Task: estimate the DFT-PBEsol result for tetragonal Sb2CrO2S3 (I4/mmm) (spins alternating (101) planes).
Answer: net spin moment 0.00 μ_B/atom

Task: estimate the DFT (LDA) result for rhombohedral MnNbO3 (R-3c).
Answer: net spin moment 0.85 μ_B/atom

Q: What does mBEEF give for orthorhombic MnCu2 (Cmcm)?
A: The net spin moment is 1.34 μ_B/atom.

Q: What does DFT-r2SCAN give for BaFeRhO6 (P312) (at 4.5 GPa) (remark: doubtful)?
A: The net spin moment is 0.11 μ_B/atom.

Task: estimate the BEEF-vdW result for monoclinic Pt7Ni3 (C2/m) (spins ferromagnetic).
Answer: net spin moment 0.37 μ_B/atom

Task: estimate the DFT-HSE06 result for MgFe2O3 (Immm).
Answer: net spin moment 1.33 μ_B/atom

Q: What does DFT-r2SCAN give for orthorhombic CsUTiTe5 (Pmma) (+1.6% biaxial strain in the (001) plane)?
A: The net spin moment is 0.26 μ_B/atom.

Task: estimate the DFT-r2SCAN result for tetragonal Mn2SnSe4 (I-42m).
Answer: net spin moment 0.00 μ_B/atom

Task: estimate the MS-PBEl result for KNdO2 (R-3m) (+1.5% biaxial strain in the (10-10) plane, other dimensions held).
Answer: net spin moment 0.75 μ_B/atom

Task: estimate the r2SCAN+SOC result for trigonal Hf2VSSe5 (P3m1).
Answer: net spin moment 0.12 μ_B/atom

Task: estimate the DFT-PBEsol result for tetragonal TbSF (P4/nmm).
Answer: net spin moment 2.00 μ_B/atom

Task: estimate the DFT-HSE06 result for CaFeTeO6 (P312) (spins 120° spiral).
Answer: net spin moment 0.00 μ_B/atom

Q: What does DFT-r2SCAN give for ScCrFe2C (P4/mmm)?
A: The net spin moment is 1.16 μ_B/atom.

Q: What does DFT-PBEsol give for Ti2FeIr2CuGa2 (P-4m2)?
A: The net spin moment is 0.12 μ_B/atom.

Task: estimate the MGGAC result for monoclinic BaMnAs2O8 (C2/m).
Answer: net spin moment 0.25 μ_B/atom

Q: What does SOGGA give for Fe3As (P63/mmc) (spins parallel)?
A: The net spin moment is 1.48 μ_B/atom.